DFT results

When Pb substituting for Y in MgY2S4 (space group I41/amd) (1 in 8) is calculated with PBEsol, the lattice parameter a is 7.816 angstrom, the c lattice constant is 11.11 angstrom, the average bond length at the dopant site (6 nearest neighbors) is 2.796 angstrom and the atomic volume change ΔΩ/Ω0 is 0.709 %.
When aluminum-site cobalt (Co_Al) in rhombohedral AlO6Y3 (space group R3) (1 in 4) is calculated with PBEsol (remark: doubtful), the calculated widest band gap in the vicinity of the Fermi level is 1.605 eV and the calculated ε(lowest unoccupied) − ε(highest occupied) is 0.000 eV.